Compound	Symmetry	Method	Volume [Å³ per atom]
InGaPSb	Cm	PBE	28